First-principles data

Task: estimate the r²SCAN result for VWO4 (No. 60).
Answer: energy of formation -2.40 eV/atom

Q: What does PBEsol give for ScCoGa (Pnma)?
A: The density is 6.34 g/cm³, the energy above competing phases is 0 meV/atom and the states at Fermi level is 0.81 per eV per atom.

Q: What does HSE06 give for Mn5Ta4O15 (P3c1)?
A: The largest atomic moment is 4.23 μB, the magnetisation is 0.00 T and the lead of parallel spins over the best other order is -32 meV per magnetic atom.

Q: What does r²SCAN give for Nb2CuZn2Al (No. 63)?
A: The mean energy of a set of vacancies is 2.37 eV.

Q: What does r2SCAN+rVV10 give for AgCdBeAlS4 (I-4)?
A: The bulk modulus is 77 GPa.

Q: What does r2SCAN+rVV10 give for the (120) surface of MgIn2SnN4 (Pmn21)?
A: The surface energy is 1.77 J/m2.

Task: estimate the r²SCAN result for Ta7V3O20 (Cmmm).
Answer: bulk modulus 214 GPa

Task: estimate the r²SCAN result for Se3O4 (R-3).
Answer: net moment 0.00 μB/atom

Q: What does r²SCAN give for the (112) Sr6In2NF surface (No. 139)?
A: The work function is 2.77 eV.

Q: What does r²SCAN give for PtCu2 (No. 47)?
A: The energy of formation is -0.15 eV/atom.

Q: What does r²SCAN give for Cs2KHgInTeS3 (No. 14)?
A: The net moment is 0.00 μB/atom.

Q: What does r2SCAN+rVV10, harmonic give for NdCoSi (No. 129)?
A: The lowest optical phonon at Γ (negative if imaginary) by r2SCAN is 106 cm⁻¹, the highest phonon at Γ without the LO shift by r2SCAN is 390 cm⁻¹, the lowest phonon among the waves that double the cell (negative if imaginary) by r2SCAN is 40 cm⁻¹, the most imaginary phonon (negative, or 0 if there is none) by r2SCAN is 0 cm⁻¹, the top of the phonon spectrum by r2SCAN is 413 cm⁻¹ and the mean phonon frequency by r2SCAN is 229 cm⁻¹.

Q: What does r²SCAN give for LiSrLa3ZnSb2O12 (No. 146)?
A: The energy of formation is -2.70 eV/atom.

Q: What does LDA give for GaSnSbO6 (P42nm)?
A: The energy of formation is -1.95 eV/atom.

Q: What does r2SCAN+rVV10 give for Sc2Ge3Br12 (No. 147)?
A: The energy of formation is -1.18 eV/atom.

Q: What does r²SCAN give for ZnTaSi2N4 (No. 187)?
A: The calculated band gap is 0.00 eV.